- a-InGaZnO4 (cooling rate 270 K/ps), O atom (bonded to 1 In, 1 Ga and 2 Zn at 1.84 to 2.52 Å), melt-quench model no. 5, without defects: LAK on r2SCAN geometries (remark: such values missed their lab check; a learned potential made the glass) quadrupole coupling C_Q of ¹⁷O -2.51 MHz